First-principles data

At the r2SCAN level, vanadium aluminum carbide (space group P63/mmc, #194) (MAX phase, uniaxial tension along [0001], all other stress components relaxed) shows a tensile modulus at low strain of 294 GPa. According to r2SCAN, Ni3Si (space group Pm-3m) (L12 structure, in tension along [100], other stresses relaxed) has a tensile modulus at low strain of 234 GPa. At the r2SCAN level, zirconium diboride (space group P6/mmm, #191) (AlB2-type, uniaxial tension along [10-10], other stress components relaxed) shows a tensile modulus at low strain of 541 GPa.